Simulation summary

stishovite (SiO2) [P42/mnm], (100) surface, 8.4 Å film / DFT (PBEsol) / specific surface energy 1.3 J/m²; vs experiment: SiO2 (phase not stated): mean surface energy = 0.287 J/m² (surface free energy in vacuo)
Al8S3Se5 [No. 156], V_Se× (site 5 of 5), supercell size: 48 atoms / PBE0@PBE / theoretical energy of the lowest unoccupied state relative to the highest occupied state 2.324 eV